First-principles data

compound  case  functional  remark  E_seg at the most favorable segregation site, relative to a substitutional site in bulk Ru (negative if bound) [eV]
tungsten impurity at the (11-23)[1-100] symmetric tilt boundary in hexagonal close-packed ruthenium  area per solute atom of 0.83 nm²  DFT (PBEsol)  the same calculation in r2SCAN missed its lab check  -0.37
Zn at the coincidence interface between Ru(0001) and β-Si3N4(0001)  1 solute per 1.58 nm², 25:3 surface unit cell match, twist angle 30°, Si3N4 strain 2.6% and 2.6%  RPBE  not checked against measurements; an idealized interface, with no sites tried inside the Si3N4  -1.12